Computed values

With PBEsol, we obtain for the band of the Si-B stretch of BH2 bonded to Si (mixed with the motion of the slab's own bonds; one mode per cell) at the reacting site after the step BH3(g) → BH2* + H* (at two bonded surface atoms (bare Si and bare Si)) on otherwise H-covered Si(110) (1.3 nm² cell) (remark: the product may have lower forms) an average bond length for the stretching mode of 1.923 angstrom. Calculations on the band of the O-Si stretch of SiH3 bonded to O (mixed with the Si-O stretch of O bonded to Hf and Si; symmetric Hf-O stretch of O bonded to Hf and Si; one mode per cell) at the reacting site after the step Hf-O-H* + SiH3(NiPr2) → Hf-O-SiH3* + HNiPr2 (earlier: HfCl4 binds at O-H and loses Cl as HCl, then H2O replaces the grafted group's Cl with OH, releasing HCl (three times)) on α-cristobalite SiO2(101) with 4.9 single silanols per nm² (1.6 nm² cell) with rev-vdW-DF2 (remark: the product may have lower forms) yield an average bond length for the stretching mode of 1.649 angstrom.